Simulation summary

| Formula | Symmetry | Case | Theory | Remark | Result |
|---|---|---|---|---|---|
| amorphous SiO2 with 4.1 OH per 100 Å² of surface | - | inhibitor layer of dichlorodimethylsilane (bound by SiMe2Cl2 + H* → SiC2H6Cl* + HCl), A = 1.45 nm² per cell | optB88-vdW//r2SCAN+rVV10 | r2SCAN+rVV10 missed its lab check on layers' densities and losses; one patch of a glass that a learned potential made; the slab has a lower form; this layer may not form | saturation packing density, limited by available sites or by a loss of over 0.7 eV in energy gain relative to the first molecule 2.8 molecules per nm² |
| amorphous InGaZnO_x (In/Ga/Zn molar ratio 2/1/1) | - | O atom (bonded to 2 In and 2 Zn; 3.87 Å from the defect) at interstitial H (charge +1; as a hydroxyl; nearest metals Zn at 2.4 Å, In at 2.6 Å, Zn at 2.6 Å, Ga at 2.7 Å and In at 2.8 Å) | r2SCAN meta-GGA | not checked against measurements; a learned potential made the glass; includes a lasting rearrangement of the glass; without the cell's charged background, about 0.2 eV higher per unit of positive charge; with the core hole its sign may differ | O 1s binding energy shift in the initial-state approximation, relative to the O mean in the pristine film -0.35 eV; initial-state oxygen 1s core-electron binding energy minus that of the same atom without the defect -0.12 eV |
| step in which adsorbed C2H4 and adsorbed O react to give adsorbed CH2CH and adsorbed OH on Ni(111) | - | - | optB88-vdW//rev-vdW-DF2 | not checked against measurements | energy of reaction with all species adsorbed separately 0.27 eV |
| HfO2 with the monoclinic P21/c structure and dual cation substitution by Gd (3.12%) and Nb (3.12%) | - | 0 GPa, Hf30GdNbO64 quasirandom supercell, single configuration | DFT (PBEsol) | not checked against measurements | ΔE relative to the polar Pca2_1 phase -55.9 meV per formula unit |
| the reaction TaH3Cp2* + H* → TaH3(Cp)* + CpH* on Si-terminated TaSi2(10-12) | - | - | harmonic transition-state theory on RPBE//rev-vdW-DF2 | the surface itself rearranges; a lower path, on which other bonds change too, may exist; only an estimate, as no saddle converged; further bonds break past the saddle | 300 °C reverse rate constant per site at unit coverages, log10(k/s⁻¹) -9.5 |
| the reaction Ta(N(CH3)2)5(g) + 3 Al(C2H5)3(g) → Al3Ta(s) + 5 CH3NCH2(g) + 9/2 C2H4(g) + 9/2 C2H6(g) + 5/2 H2(g) | - | - | optB88-vdW//rev-vdW-DF2 | this method missed its lab check, putting depositions too far uphill | reaction energy without zero-point or thermal corrections 6.96 eV; free energy of reaction, ΔGr, at 200 °C and a partial pressure of 1 bar for each gas -2.26 eV; free energy of reaction, ΔGr, at 300 °C and a partial pressure of 1 bar for each gas -3.95 eV; free energy of reaction, ΔGr, at 400 °C and a partial pressure of 1 bar for each gas -5.63 eV |
| a stack of α-In2Se3-type Ga2Se3 (fourfold side down), α-In2Se3-type Ga2Se3 (fourfold side up) and α-In2Se3-type Ga2Se3 (fourfold side up) (bottom to top) in AbBcA BaCcB CbAaC stacking | - | sites lettered from the bottom, anions in capitals | HSE06-D3(BJ) on r2SCAN+rVV10 geometries | not checked against measurements | electrostatic potential difference (vacuum above minus vacuum below) 1314.7 mV; out-of-plane 2D polarization (positive upward) 11.641 pC/m |
| amorphous InGaZnO_x (In/Ga/Zn molar ratio 1/2/1) | - | In atom (neighbours O at 2.08, 2.13, 2.14, 2.18 and 2.20 Å; H at 2.09 Å; nearest metal Ga at 2.91 Å; 2.09 Å from the defect) at an O vacancy holding two H (charge +1; as H2; the missing O was bonded to 2 In, 1 Ga and 1 Zn; nearest metals Zn at 2.3 Å, In at 2.3 Å, In at 2.5 Å, Ga at 2.5 Å and In at 3.3 Å) | LAK on r2SCAN geometries | not checked against measurements; a learned potential made the glass; the isotropic part lacks core polarization; this form is never the stable one in HSE06 | A_iso(¹¹⁵In) 378 MHz; smallest-magnitude principal value of the ¹¹⁵In hyperfine tensor 344 MHz; ¹¹⁵In hyperfine coupling tensor principal component (intermediate in magnitude) 346 MHz; ¹¹⁵In HFCC (largest-magnitude principal component) 442 MHz |
| rutile-phase TiO2 containing 2 Ta in place of Ti and 2 N in place of O per 8 formula units | - | energetically most favorable arrangement found, stress-free (P1), referred to the ideal rutile cell with a ≤ b | DFT-LDA | not checked against measurements | lattice parameter along the a axis 4.615 angstrom; lattice constant b 4.616 angstrom; cell parameter along the c axis 2.962 angstrom; V per formula unit 31.55 Å³; maximum deviation of the cell angles from 90° 0.1 ° |
| isolated Li⁰–Fe⁰ atom pair | - | CM-frame energies, classical scattering off the repulsive wall of the lowest electronic state found | scalar-relativistic r2SCAN | not checked against measurements | transport cross-section σtr at E = 100 eV 1.45 Å²; transport cross-section σtr at E = 300 eV 0.729 Å²; transport cross-section σtr at E = 1000 eV 0.298 Å²; transport cross-section σtr at E = 3000 eV 0.113 Å² |
| the gas-phase reaction AuCl(NMe3) → AuCl + NMe3 | - | - | ωB97M-V//PBE0-D3(BJ) | this method missed its lab check | bond strength as the dissociation enthalpy at T = 298 K 194.8 kJ/mol; ΔrG (298 K, 1 bar) 147 kJ/mol; ΔrG (500 K, 1 bar) 113 kJ/mol; ΔrG (700 K, 1 bar) 80 kJ/mol |
| gas-phase reaction Si(CH3)3(OCH3) + Si(NH2)(OSiH3)3 → Si(CH3)3(NH2) + Si(OCH3)(OSiH3)3 | - | second reactant: a molecular model of an amino group on oxide; surface modeled: silicon oxynitride | transition-state theory with Eckart tunneling on r2SCAN-D4//ωB97X-D3(BJ) | not checked against measurements | log₁₀ of the rate coefficient in cm³ molecule⁻¹ s⁻¹ at 100 °C in the high-pressure limit -30.8; log₁₀ of the rate coefficient in cm³ molecule⁻¹ s⁻¹ at 200 °C in the high-pressure limit -28.3; log₁₀ of the rate coefficient in cm³ molecule⁻¹ s⁻¹ at 300 °C in the high-pressure limit -26.6; log₁₀ of the rate coefficient in cm³ molecule⁻¹ s⁻¹ at 400 °C in the high-pressure limit -25.4 |
| amorphous AlN | - | reaction Al-N + NH3 → Al-NH2 + H-N of one molecule with one Al-N bond, at one 1.9 Å bond picked as typical, with the attacked Al bonded to 4 N, and the leaving N to 4 Al at angles of 112°, 116° and 121° to the bond | r2SCAN+rVV10 | barely checked against measurements; a learned potential made the glass; other bonds change too; probably about 0.2 eV too low, to judge by coupled cluster on molecules; the search is unsure in glasses with a metal; the attacked bond doesn't fully break | ΔE‡ (relative to the separated gas molecule and glass) 4.16 eV |
| gas-phase dissociative ionization e⁻ + BH2(tBu) → BH(tBu) + H⁺ + 2 e⁻ | - | - | PBE0-D3(BJ)//ωB97X-D3(BJ) | not checked against measurements | thermodynamic threshold energy at 0 K 17.91 eV |
| ferroelectric o-phase (Pca21) Hf0.5Zr0.5O2 (001) layer between two grounded Mo (110) contacts | - | 8 cation planes thick, ordered alloy, bcc Mo strained to fit the film, abrupt single-domain model, polarization counted from cubic fluorite, polarized from bottom to top, with one O vacancy between cation planes 7 and 8 from the bottom, on a site that is fourfold in the bulk, one per 79 Å², neutral cell | PBEsol on r2SCAN+rVV10 geometries | not checked against measurements | formation energy of a vacancy with respect to O2 at 0 K, without correction 5.52 eV |
| amorphous In-Ga-O with In:Ga = 1:2 | - | O atom (bonded to 1 In and 2 Ga; 3.11 Å from the defect) at an O vacancy holding one H (charge -1; as H on metal; the missing O was bonded to 1 In and 3 Ga; nearest metals In at 2.0 Å, Ga at 2.1 Å, Ga at 2.2 Å, Ga at 2.4 Å and Ga at 3.2 Å) | LAK on r2SCAN geometries | such values missed their lab check; a learned potential made the glass; metals trap two of the electrons, and in HSE06 such forms are almost never as stable as charge +1 | ¹⁷O QCC (C_Q) 4.24 MHz |
| gas-phase reaction between MoO2Cl2 and CH3OH yielding the addition product MoO(CH3O)(OH)Cl2 | - | - | r2SCAN-D4//ωB97X-D3(BJ) | not checked against measurements | enthalpy change from reactants to products at 298 K -42.1 kJ/mol |
| gas-phase ion-pair formation e⁻ + Ti(NH2)3(NMe2) → Ti(NH2)2(NMe2)⁺ + NH2⁻ + e⁻ | - | - | ωB97M-V//ωB97X-D3(BJ) | not checked against measurements | thermodynamic threshold energy at 0 K 9.07 eV |
| amorphous In-Zn-O with In:Zn = 1:5 | - | Zn atom (bonded to 4 O; 3.99 Å from the defect) at an O vacancy holding one H (charge +1; as H on metal; the missing O was bonded to 4 Zn; nearest metals Zn at 1.9 Å, Zn at 2.0 Å, Zn at 2.0 Å, Zn at 2.8 Å and Zn at 3.1 Å) | HSE06 on r2SCAN geometries | such values missed their lab check; a learned potential made the glass | ⁶⁷Zn quadrupole coupling constant (C_Q) 24.8 MHz |
| SiH3SiH2SiH2(a) → SiH2SiH2(a) + SiH3(a) at the Si-terminated NiSi2(111) surface | - | - | optB88-vdW//rev-vdW-DF2 | not checked against measurements | energy of reaction with all species adsorbed separately -0.83 eV |
| H2(ads) → 2 H(ads) on Ir(211) | - | - | RPBE//rev-vdW-DF2 | not checked against measurements | energy of reaction with all species adsorbed separately -1.31 eV |
| bare amorphous HfO2 | - | reaction Hf* + 4 Hacac(g) → Hf vacancy holding 4 H + Hf(acac)4(g) at a top Hf atom (originally bonded to 5 O), 1.19 nm² cell | ωB97M-V//r2SCAN+rVV10 | r2SCAN+rVV10 missed its lab check on which materials etch; one patch of a glass that a learned potential made | total reaction energy per atom removed -4.16 eV |
| reaction Ru(dmpd)2* + O* → Ru(CH3C(CH2)CHC(CH2)CH2)(dmpd)* + OH* on Ru(10-15) | - | dmpd: 2,4-dimethylpentadienyl | RPBE//rev-vdW-DF2 | a much lower path may exist | Ea relative to separately adsorbed reactants 2.35 eV |
| zinc(II) sulfide | #216 | - | r2SCAN meta-GGA | - | Bader charge of S (on the site beside 4 Zn) -0.94 e; Bader charge of Zn (on the site beside 4 S) 0.94 e |